Simulation summary

Calculations on interstitial P in zinc-blende SiC (q = +5, without phonon-carrier scattering) with r²SCAN + T-matrix and Boltzmann transport (remark: this method missed its lab check on dopants that give free carriers; the defect's scattering is probably a little low; may not be converged in the phonon mesh) yield a defect concentration for a 10% reduction in lattice thermal conductivity at 300 K of 5.4e+18 cm^-3 and a defect concentration for a 50% reduction in lattice thermal conductivity at 300 K of 1.1e+20 cm^-3.
Calculations on the gas-phase reaction GaEt → GaH + C2H4 with transition-state theory on PBE0-D3(BJ) (remark: not checked against measurements; the saddle lies below the separated products) yield a log10[k∞(200 °C)/s⁻¹] of 2.0, a log10[k∞(300 °C)/s⁻¹] of 4.2 and a log10[k∞(400 °C)/s⁻¹] of 5.5.
Calculations on CCHCC(C)O adsorbed on the Ir(211) surface with RPBE//rev-vdW-DF2 (remark: the same calculation in rev-vdW-DF2 missed its lab check) yield an E$_{form}$ (ref. CH$_{4}$(g), H$_{2}$O(g), H$_{2}$(g)) of 8.02 eV.
With r²SCAN + a Boltzmann size-effect model, we obtain for orthorhombic RhSi (orientation-averaged, single crystal, diffuse surface scattering (p = 0)) (remark: not checked against measurements; its bulk resistivity comes from a calculation that missed its lab check) a ρ(295 K) of a square wire, w = h = 5 nm of 241 μΩ·cm, a ρ(295 K) of a square wire, w = h = 10 nm of 175 μΩ·cm, a ρ(295 K) of a square wire, w = h = 20 nm of 142 μΩ·cm and a ρ(295 K) of a square wire, w = h = 50 nm of 124 μΩ·cm.
Calculations on the gas-phase reaction Hf(CH3)2Cp2 + SiF(OH)(OSiH3)2 → Hf(OSiF(OSiH3)2)(CH3)Cp2 + CH4 (second reactant: a molecular model of a silanol beside a fluoride; surface modeled: silica) with ωB97M-V//ωB97X-D3(BJ) (remark: not checked against measurements) yield an enthalpy change from reactants to products at 298 K of -208.3 kJ mol⁻¹, a ΔG$_{rxn}$ (100 °C, 1 bar) of -179.7 kJ mol⁻¹, a ΔG$_{rxn}$ (200 °C, 1 bar) of -171.3 kJ mol⁻¹, a ΔG$_{rxn}$ (300 °C, 1 bar) of -162.5 kJ mol⁻¹ and a ΔG$_{rxn}$ (400 °C, 1 bar) of -153.6 kJ mol⁻¹.
With rev-vdW-DF2, we obtain for HMe-amd adsorbed on Al-terminated θ-CuAl2(001) (HMe-amd: N,N'-dimethylacetamidine) (remark: this method missed its lab check) an adsorbate binding energy (negative = attractive) of -2.12 eV and an E$_{form}$ (ref. CH$_{4}$(g), NH$_{3}$(g), H$_{2}$(g)) of 2.43 eV.
With r²SCAN-D4/SMD//B3LYP-D4 with no outer waters, we obtain for the aqueous conversion of [Cr(C4H4O6)(H2O)4]⁺ (octahedral, quartet, ligand bound by 1 alcohol O and 1 carboxyl O, protonated at alcohol O and carboxyl O) to [Cr(C4H4O6)(H2O)3]⁺ (octahedral, quartet, ligand bound by 1 alcohol OH and 2 carboxyl O, protonated at alcohol O and coordinated alcohol O) (balanced by liquid water; ligand, in any protonation state: L-tartrate) (remark: not checked against measurements) a standard Gibbs energy change (ΔG°, 25 °C) of 9.1 kJ mol⁻¹.
With PBEsol ΔSCF on r²SCAN+rVV10 geometries, we obtain for an N atom (bonded to 2 C and Zr, and to Al of the surface; one of 3 alike) of intact adsorbed Zr(NMe2)4 on clean α-Al$_{2}$O$_{3}$(0001) (at a coverage of 0.73/nm²) (remark: not checked against measurements) a N 1s BE shift vs. N bonded to 2 C and Zr in TDMAZ vapor of 0.80 eV.